First-principles data

crystal & theory & remark & result \\
\hline
bond scission of adsorbed CH3I that gives CH3* and I* on molybdenum (111) & RPBE//rev-vdW-DF2 & - & activation energy from the adsorbed reactant 0.21 eV; E_TS − E(gas-phase reactant) -0.23 eV \\
bond scission of adsorbed BHCl that gives BCl* and H* on ruthenium (0001) & rev-vdW-DF2 & this method missed its lab check & activation energy from the adsorbed reactant 0.03 eV \\